Calculated properties

compound	system	functional	remark	result
amorphous In-Ga-Zn oxide (In:Ga:Zn = 3:1:1)	In atom (neighbours O at 2.05, 2.21 and 2.24 Å; H at 1.85 Å; nearest metal Ga at 3.03 Å; 1.69 Å from the defect) at an O vacancy with one H 2.2 Å away (charge 0; as H on metal; the missing O was bonded to 2 In and 1 Ga; the metals nearest to the vacant site are In at 1.7 Å, Ga at 1.9 Å, In at 2.9 Å, Zn at 3.2 Å and In at 3.4 Å)	LAK on r²SCAN geometries	a learned potential made the glass; it may ionize in a larger cell; this form is never the stable one in HSE06	spin-up minus spin-down s-electron count in the atomic PAW sphere 0.038 electrons; p-projected spin density integrated over the atomic PAW sphere 0.042 electrons; d contribution to the atomic spin moment inside the PAW sphere 0.012 electrons
the aqueous cleavage of the Si-N bond of Si(OH)3-N(CH3)SiH3 (a cluster model of SiCN) by HF with H3O⁺	3 further explicit waters, etchant at 1 mol/L, its parts already together, associative path	LC-ωPBE-D3(BJ)/SMD//B3LYP-D4	this method missed its lab check; the change with temperature is unreliable; ωB97M-V's Si-N barriers are far below those from measured etch rates	per-bond log10 TST rate (rate in s⁻¹) for 1 M preassociated etchant at T = 80 °C 8.2
the reaction cyclo[C(CH3)N(CH3)SiHN(CH3)]* → SiHN(C(CH3)(NCH3))(CH3)* on Co(0001)	-	harmonic transition-state theory on RPBE//rev-vdW-DF2	DFT didn't follow the whole path	base-10 logarithm of the forward reaction rate constant in s⁻¹ at 200 °C 10.3; base-10 logarithm of the forward reaction rate constant in s⁻¹ at 300 °C 10.8; base-10 logarithm of the forward reaction rate constant in s⁻¹ at 400 °C 11.1; log10 of the reverse rate constant in s⁻¹ at 300 °C 7.4
RhCl(CO)₂ adsorbate on the RhAl(110) slab with mixed Al–Rh termination and a pre-existing adlayer of 3.0 CH₃CH(CH₂)CH₃ units per nm²	slab cell with a surface area of 1.01 nm²	rev-vdW-DF2	-	nearest-neighbour Rh_ads–Al_surf distance 2.41 Å; minimum Rh-Rh bond length between adsorbate and surface 2.76 Å; nearest-neighbour C_ads–Rh_surf distance 1.96 Å; nearest-neighbour Cl_ads–Al_surf distance 2.44 Å; nearest-neighbour Cl_ads–Rh_surf distance 2.69 Å; max. Rh-C bond length (adsorbate) 2.01 Å